Simulation summary

NiCoHfSi2 [I-4m2, No. 119] by PBEsol → directionally averaged resistivity–mean free path product 10.56 10⁻¹⁶ Ω m², ρ0λ within the basal plane 13.32 10⁻¹⁶ Ω m², ρ0λ along c 7.470 10⁻¹⁶ Ω m²
CdHgZn2Te4 [R3m], +2.25% biaxial strain in the (0001) plane by PET-OMAD-S (machine-learned potential) → volume 32.1 A^3/atom